a mean-field microkinetic model on rev-vdW-DF2 (worse than guessing on published processes) predicts that Rh thermal ALD process CpRh(CO)2/HCOOH on Rh(100) (doses: 10 Pa for 2 s then 100 Pa for 10 s, with 5 s purges) (remark: this model missed its lab check; the precursor already loosens a ligand as it lands; the model has no sink for the precursor's carbon, so any that stays limits growth; saturation is unsure, as dense layers rebuild the surface; no growth of Rh, with solid C favoured; that may be false, as this functional puts deposition too far uphill) has a net Rh deposition per ALD cycle at 100 °C of 0.00 atoms/nm², a net Rh deposition per ALD cycle at 200 °C of 0.00 atoms/nm² and a net Rh deposition per ALD cycle at 300 °C of 0.00 atoms/nm².
r²SCAN gives layered hexagonal (held flat) AlN with Mg on 12.5% of the cation sites and Zr on 12.5% of the cation sites, with the dopants confined to every second basal plane (stress-free, Al36Mg6Zr6N48 cell) (remark: not checked against measurements) a relative energy with respect to the wurtzite phase of 162.5 meV per formula unit.
r2SCAN on HSE06 geometries gives a complex of a manganese atom occupying a gallium lattice site and a scandium atom occupying a gallium lattice site in alpha-gallium nitride (charge -1, spin 5/2, about Cs symmetry, nucleus: Ga with 4 N at 1.91 to 1.96 Å, 3.21 Å from the atom with the most spin, mean of 4 alike) (remark: the isotropic part lacks core polarization; in a test radical the isotropic part was over 25% off the all-electron value) a ⁶⁹Ga isotropic hyperfine coupling of 11.9 MHz and a Ga-69 dipolar hyperfine constant A_dip (A∥ = A_iso + 2A_dip) of 0.59 MHz.
HSE06 predicts that Al on Hf's site near the interface of amorphous HfO2 on amorphous SiO2 (0.2 Å into the amorphous HfO2 from interface 2, at a site bonded to 7 O) (remark: one site in one model; shallow levels aren't counted) has a stable charge state q at EF = EV (amorphous HfO2) of 0.00 e and a stable charge state at the CBM of amorphous HfO2 of -1 e.